DFT results

formula, symmetry, theory, result
Ba3PuO6, P21/c, r²SCAN, conduction-band density-of-states effective mass 22 m₀; conduction-band effective DOS at 300 K 2.6e+21 cm⁻³; energy of the next same-spin conduction band above the lowest conduction band 0.00 eV; valence-band hole effective mass 14 m₀; valence band DOS mass 8.9 m₀; valence band effective density of states N_v at 300 K 6.7e+20 cm⁻³
La3CuSiSe7, P63, r2SCAN+rVV10, electron effective mass 0.85 m₀
SrAg2NiCl8, P2/m, r2SCAN+U+rVV10, μ_Ag -0.34 μ_B; μ_Ni 1.58 μ_B
Na3ThPu2Se6, C2/m, r2SCAN+rVV10, 4p orbital population per Se atom (occupied states) 4.7; band center ε_4p − E_F of occupied Se states -3.73 eV
La3Pd4Al7, C2/m, r²SCAN, g(E_F) 0.45 per eV per atom
Ba2GdCl7, P21/c, r2SCAN+rVV10, energy separation between the spin-up and spin-down valence band maxima 0.03 eV; conduction band edge splitting ΔE_c between spin channels 1.16 eV
Cr2Ni9Al, P4/mmm, r²SCAN, reflectance at a wavelength of 450 nm 64 %; reflectance at a wavelength of 550 nm 68 %; reflectance at a wavelength of 633 nm 69 %; reflectance at a wavelength of 650 nm 69 %
CaAcAlS4, P21/m, r2SCAN shifted to the HSE06 gap, lowest photon energy with direct absorption coefficient α_dir ≥ 1 μm⁻¹ 3.98 eV; computed energy difference ΔE (absorption onset minus band gap) 1.21 eV; lowest photon energy with direct absorption coefficient α_dir ≥ 10 μm⁻¹ 4.47 eV; direct contribution to the absorption coefficient at 589 nm 0.00 per μm; ideal solar conversion efficiency of a 0.5 micron thick PV cell without phonon-assisted absorption 0.4 %